According to ensemble Monte Carlo (on r²SCAN's valleys corrected by HSE06), LiCuGa2S4 (I-4) has a fall of the electrons' velocity between the field of its maximum and twice that field of 28 %, a maximum drift velocity of electrons of 1.51 10⁷ cm/s, a field at which electrons reach 90% of their maximum velocity of 56 kV/cm, an electron mobility along the field by Monte Carlo of 440 cm²/(V s), a field at the electrons' peak velocity of 81 kV/cm and a mean energy of electrons at 100 kV/cm of 0.282 eV.